At the r²SCAN level, an O atom (bonded to 1 In and 2 Ga; 2.44 Å from the defect) at an O vacancy holding one H (charge -1; as H on metal; the missing O was bonded to 1 In, 1 Ga and 1 Zn; nearest metals Zn at 1.5 Å, Ga at 2.0 Å, In at 2.8 Å, In at 3.2 Å and Ga at 3.3 Å) in a-InGaZnO4 (cooling rate 270 K/ps) (remark: not checked against measurements; a learned potential made the glass; it may ionize in a larger cell; metals trap two of the electrons, and in HSE06 such forms are almost never as stable as charge +1; without the cell's charged background, about 0.2 eV higher per unit of positive charge; with the core hole its sign may differ) shows a ΔE_B(O 1s, initial state) with respect to the pristine-film O average of -0.27 eV and an O 1s binding energy shift without final-state effects, relative to the same atom in the absence of the defect of 0.18 eV.

At the r2SCAN+rVV10 on rescaled r2SCAN geometries level, O_i in zirconium (Zr) in P63/mmc (lowest-energy site, O coordinated by 6 Zr, O from H2O with H2 released) (remark: the same calculation in r2SCAN missed its lab check on heats of solution) shows a solution energy without ZPE correction of -3.68 eV and a zero-point-corrected dissolution energy (zero-point term from r²SCAN) of -3.91 eV.

According to RPBE//rev-vdW-DF2, TiCl4 on Si-terminated C54 TiSi2(111) with 10.3 preadsorbed Cl atoms per nm² (periodic surface cell of 1.36 square nanometres) (remark: the same calculation in rev-vdW-DF2 missed its lab check on clean surfaces; the surface itself rearranges; the layer rearranges into a lower form than its reference; it may split as it lands; may include a further rebuilding of the surface; it binds differently on the clean surface) has an adsorption energy penalty vs. the clean surface (positive = weaker binding) of -0.38 eV.

According to r2SCAN ΔSCF on r2SCAN+rVV10 geometries, a surface O atom (bonded to H and Si, and to In of the adsorbate; 0.1 Å above the adsorbate-free surface's top heavy atom) beside the adsorbed product of the step In-O-H* + Hf(NMe2)4 → In-O-Hf(NMe2)3* + HNMe2 (earlier: InMe3 binds at O-H and loses Me as CH4, then H2O replaces the grafted group's Me with OH, releasing CH4 (twice)) on α-cristobalite SiO2(101) surface with 4.9 single silanol groups per nm² (surface coverage 0.61 nm⁻²) (remark: its lab check passed, but had no case like this; the product may have lower forms) has an O 1s binding energy (referenced to the vacuum level of the adsorbate-free surface, calibrated to one measured line) of 539.13 eV, a ΔBE(O 1s) vs. the substrate peak of 1.16 eV, an initial-state contribution to the O 1s core-level shift relative to the substrate peak of 1.09 eV and a final-state term of ΔE_B(O 1s) relative to the substrate peak of 0.07 eV.

At the HSE06-D3(BJ)//r2SCAN+rVV10 with a ωB97M-V cluster correction level, the reaction SiH2Cl2(g) → SiH2Cl* + Cl* (dissociative adsorption; SiH2Cl goes to the Ge atom and Cl to the Si atom) at the two atoms of one dimer (bare Si and bare Ge) on otherwise H-covered Si0.5Ge0.5(001)-2×1, strained to the lattice of Si (−2.0%) (2.36 nm² cell) (remark: r2SCAN+rVV10 missed its lab check on barriers; a barrierless path may exist; one random arrangement of the alloy) shows an activation barrier from the adsorbed state of 0.25 eV, a relative energy of the transition state (zero = separated reactants) of -0.28 eV, a reverse reaction barrier of 1.93 eV and an E_a,overall (largest energy increase from any state to a later one) of 0.25 eV.

According to r²SCAN, the (Si_Ga + Li_Ga) complex in wurtzite gallium nitride in P63mc (charge -1, Cs symmetry, local vibrational mode: the 2nd highest of 5 found about its light atoms, mainly a stretch of N-Si) (remark: further local modes may be missing; may lie within the host's longitudinal optical band) has a harmonic vibrational frequency shift on substituting ³⁰Si for the defect's ²⁸Si of -3.0 1/cm and an isotopic shift in harmonic frequency on replacing ¹⁴N with ¹⁵N at a site 1.79 Å from the defect's Si of -10.1 1/cm.

According to ωB97M-V//ωB97X-D3(BJ), gas-phase fragmentation of the TaF(OH)⁻ anion to F⁻ and neutral Ta(OH) (remark: not checked against measurements; a ground state's spin is unsure) has a dissociation energy D_0 of 4.34 eV.

At the r2SCAN on HSE06 geometries level, Y_Si in beta-silicon nitride in P63/m (charge -2, spin 1/2, about Cs symmetry, nucleus: Si with 4 N at 1.62 to 1.76 Å, 3.07 Å from the atom with the most spin, mean of 2 alike) (remark: this charge is never the stable one; the isotropic part lacks core polarization) shows a ²⁹Si isotropic hyperfine coupling constant of -61.0 MHz and a b(²⁹Si) (A∥ = a + 2b) of -2.58 MHz.

According to PBEsol on rescaled r2SCAN geometries, a free-standing 0.82 nm diameter [110] nanowire of MoSi2 in I4/mmm (18 atoms per repeat, as Mo6Si12) (remark: this method missed its lab check on elements' work functions) has a work function of 4.70 eV.

According to RPBE//rev-vdW-DF2, NH adsorbed on Cu(111) (periodic surface cell of 0.9 square nanometres) (remark: at best metastable in rev-vdW-DF2; lies above a mixture of thinner and denser layers in rev-vdW-DF2; may be far too high, as forms that rebuild the surface were set aside) has an average formation energy per adsorbate at a coverage of 12.2 nm⁻², relative to gas-phase NH3 and H2 of 2.25 eV.

According to ωB97M-V//ωB97X-D3(BJ), the gas-phase ion-pair formation e⁻ + ScCl2(SH) → ScCl(SH)⁺ + Cl⁻ + e⁻ (remark: not checked against measurements) has a thermochemical threshold E_th(0 K) of 8.48 eV.

According to PBE0-D3(BJ)//ωB97X-D3(BJ), the gas-phase dissociation GeMe3(StBu) → GeMe2(StBu) + CH3 (remark: not checked against measurements) has a bond strength (BDE, 0 K) of 3.18 eV.

At the r²SCAN level, lithium tantalate (LiTaO3) in R3c (LiNbO3-type crystal, [0001] tensile test, cell otherwise free to relax) (remark: this method missed its lab check; in r2SCAN an instability sets in before the peak) shows an ideal strength in tension (first peak of the true stress vs. strain curve) of 31.7 GPa and an ideal strength to Young's modulus ratio of 0.133.

At the PBEsol ΔSCF on r2SCAN+rVV10 geometries level, a surface W atom (bonded to H and 10 W, and to Si of the adsorbate; 0.1 Å above the adsorbate-free surface's top heavy atom; one of 6 alike) beside reacted trisilylamine (split into H8NSi3 (on W) and H (on W)) on bare (110)-oriented tungsten surface (surface coverage 0.88 nm⁻²) (remark: its lab check passed, but had no case like this; other products may be lower) shows a BE(W 4f7/2) relative to the Fermi edge with single-line experimental calibration of 31.10 eV and a ΔBE(W 4f7/2) vs. the substrate peak of -0.29 eV.

At the HSE06 level, the (V_Si + Al_Si) complex in diamond cubic silicon in Fd-3m (charge 0, spin 1/2, about C2h symmetry, nucleus: Al with 6 Si at 2.75 to 2.80 Å, part of the defect, 2.75 Å from the atom with the most spin) (remark: sensitive to the k-mesh; the isotropic part lacks core polarization) shows a principal ²⁷Al hyperfine coupling of smallest magnitude of -79.4 MHz, an intermediate-magnitude principal value of the ²⁷Al hyperfine tensor of -81.0 MHz and a largest-magnitude principal component of A(²⁷Al) of -83.7 MHz.

At the r2SCAN ΔSCF on r2SCAN+rVV10 geometries level, a C atom (in C5H16NSi, which has no bond to the surface; bonded to 3 H and Si; C-Si 1.85 Å; one of 2 alike) of reacted SiMe3(NMe2) (turned into C5H16NSi (with H from the slab, with no bond to the surface)) on hydroxylated anatase TiO2(001) at a terminal OH coverage of 4.7 nm⁻² (surface coverage 0.78 nm⁻²) (remark: not checked against measurements; the real surface's full reconstruction is left out; other products may be lower) shows a shift in carbon 1s binding energy from its value for C bonded to 3 H and one Si in N,N-dimethyltrimethylsilylamine vapour of 0.62 eV, an initial-state C 1s CLS (ref.: C bonded to 3 H and Si in gas-phase DMATMS) of 1.62 eV and a C 1s binding energy shift due to final-state screening (reference: carbon attached to 3 H and one Si in an isolated SiMe3(NMe2) molecule) of -1.00 eV.

At the rev-vdW-DF2 level, the band of the up-and-down vibration of H bonded to three Ru (mixed with the in-plane vibration of H bonded to three Ru; one mode per cell) at the reacting site before the step Me* + H* → CH4 (earlier: CH4 dissociates at a bond to H) on bare Ru(0001) (1.0 nm² cell) (remark: not checked against measurements) shows an out-of-plane IR intensity per cell of 0.1 km/mol.

According to ωB97M-V//ωB97X-D3(BJ), gaseous CH3SO (remark: not checked against measurements) has an adiabatic electron affinity (EA_a) of 0.97 eV.

At the ωB97M-V/SMD//B3LYP-D4 level, the first transition state in the aqueous cleavage of the B-O bond of B(OH)2-OSi(OH)3 (a cluster model of borosilicate glass) by acid hydrolysis with H3O⁺ (3 further explicit waters, etchant at 1 mol/L, associative path; at this point: B-O forms) shows a B–O(leaving group) Wiberg bond index of 0.89, a q_IAO(central B) of 0.94 e, an IAO charge on the leaving O of -0.87 e and a WBI of the forming B–O bond of 0.27.

According to DLPNO-CCSD(T)/CBS//B3LYP-D4 plus ωB97M-V/SMD solvation, the splitting of the silicon model compound Si(SiH3)F2-SiH3 at the Si-Si bond by NH3 in water (associative attack at 1 molar etchant, with 3 more water molecules included explicitly) (remark: this method missed its lab check) has a largest free energy barrier at 25 °C measured from the reactants or any preceding on- or off-pathway minimum of 109.7 kJ/mol and a log10 of the Eyring rate constant per bond (s⁻¹) at 25 °C and 1 M etchant of -6.4.

According to RPBE, a single Mo adatom at a close-packed Mo(110) step with W occupying half of the edge sites in alternation (remark: the same calculation in r2SCAN+rVV10 missed its lab check on metal adatoms; the added element's arrangement is assumed) has an adsorption energy of the adatom attached to the step from the lower terrace, free-atom reference (negative = bound) of -5.254 eV.

At the r2SCAN+rVV10 level, an F atom (in C2F3O2; bonded to C; one of 3 alike) of the adsorbed product of the step OH* + CF3COOH → O2CCF3* + H2O on hydroxylated (-111) face of monoclinic-phase HfO2 bearing 2.3 terminal and 2.3 bridging OH groups per square nanometer (surface coverage 0.76 nm⁻²) (remark: the product may have lower forms) shows a F–C bond length of 1.33 Å and a perpendicular height above the outermost heavy atom of the adsorbate-free substrate of 2.9 Å.

According to ωB97M-V/SMD//B3LYP-D4, the second intermediate in the aqueous cleavage of the Si-Si bond of SiH(GeH3)2-SiH3 (a cluster model of SiGe) by OH⁻ (3 further explicit waters, etchant at 1 mol/L, associative path; at this point: with the bond broken and a new group on the center) has a q_IAO(central Si) of 0.73 e, an IAO charge on the leaving Si of -0.23 e and a Wiberg bond index of the newly formed Si–O bond of 0.75.

According to HSE06, Y_Si in 4H-silicon carbide (4H polytype, charge 0, spin 1/2, on the quasi-cubic site of Si, about Cs symmetry, nucleus: C with 4 Si at 1.91 to 1.95 Å and 1 Y at 2.91 Å, 3.2 Å from the atom with the most spin) has a principal ¹³C hyperfine coupling constant of smallest magnitude of -1.24 MHz, a middle principal component of the carbon-13 HFC tensor (ordered by magnitude) of -1.48 MHz, a largest-magnitude principal value of the ¹³C hyperfine tensor of 7.85 MHz and a core spin-polarisation contribution to the ¹³C Fermi contact term of -3.50 MHz.